According to rev-vdW-DF2, NH2NH adsorbed on Mo(110) precovered with 1.1 PhMe per nm² (1.75 nm² of surface per periodic cell) has a d_min(N–Mo), adsorbate N to surface Mo of 2.16 Å, a d(N–H) in the adsorbate of 1.03 Å and a r(N–N) within the adsorbate of 1.46 Å.